Calculated properties

formula & case & theory & remark & result \\
\hline
Mo(110)/m-HfO$_{2}$(010)/Mo(110) stack with 5.6 extra O atoms per nm² & Mg on Hf's site (3.2 Å into the monoclinic HfO2(010) from the electrode's outer plane; nearest its centre are Mg at 0.0 Å, O at 2.0 Å and O at 2.0 Å) in a stack & PBEsol on r²SCAN geometries & atoms' shifts narrowly missed their lab check; one small model of the interface & initial-state Hf 4f binding energy shift due to the defect, for a single atom 3.5 Å from the defect centre -0.23 eV; initial-state O 1s binding energy shift due to the defect, for a single atom 3.6 Å from the defect centre -0.12 eV; initial-state Mo 3d binding energy shift due to the defect, for a single atom 3.6 Å from the defect centre 0.06 eV \\
amorphous SiO$_{2}$ capped with amorphous Hf$_{0.5}$Zr$_{0.5}$O$_{2}$ & Hf atom (bonded to 6 O at 1.99 to 2.15 Å; 3.7 Å from the defect's centre; 3.3 Å into the amorphous Hf0.5Zr0.5O2 from the interface) at interstitial H (charge +1; 4.6 Å into the amorphous Hf0.5Zr0.5O2 from the interface) in a stack & PBEsol ΔSCF on HSE06 geometries & atoms' shifts narrowly missed their lab check; one small model of the interface; the frozen core made Hf's shifts 21% too large in test molecules & Hf 4f binding energy shift relative to the average inside the defect-free amorphous Hf$_{0.5}$Zr$_{0.5}$O$_{2}$ -0.06 eV; Hf 4f core-level shift in the initial-state approximation, relative to the average for atoms inside the amorphous Hf$_{0.5}$Zr$_{0.5}$O$_{2}$ in the absence of the defect -0.15 eV; final-state contribution to the Hf 4f core-level shift relative to the mean line inside defect-free amorphous Hf$_{0.5}$Zr$_{0.5}$O$_{2}$ 0.09 eV \\
second transition state in the aqueous cleavage of the Hf-N bond of Hf(OH)3-NH2 (a cluster model of the oxidised surface of a nitride of Hf) by HF with H3O⁺ & 3 further explicit waters, etchant at 1 mol/L, its parts already together, a path on which the metal first binds the new group; at this point: Hf-N breaks & ωB97M-V/SMD//B3LYP-D4 & - & Hf–N(leaving group) Wiberg bond index 0.12 \\
bixbyite-phase Y$_{2}$O$_{3}$(111) after hydroxylation, with 3.1 OH/nm² in bridging positions & S atom (in CH3O3S; bonded to 3 O and C) of the adsorbed product of the step OH* + MeSO3H → O3SMe* + H2O, areal coverage of 0.52 per square nanometer & r²SCAN+rVV10 & the product may have lower forms & S-O bond length (min) 1.46 Å; maximum S–O bond length 1.47 Å; r(S-C) 1.76 Å; perpendicular height above the outermost heavy atom of the adsorbate-free substrate 1.3 Å \\